When a P(N)-Gaᵢ pair in alpha-gallium nitride (Cs geometry, charge q = +3) is calculated with RPBE at r²SCAN's lattice, the average distance between the defect P atom and 4 neighboring Ga atoms is 2.263 Å.